First-principles data

Within HSE03+SOC, the (110) surface of HfTi2C2N in I4mm (8.8 Å film) is found to have a work function φ of 3.54 eV.

Within r²SCAN, the (100) surface of Pt5Ge2 in C2/c (10.7 Å film) is found to have a work function φ of 4.99 eV.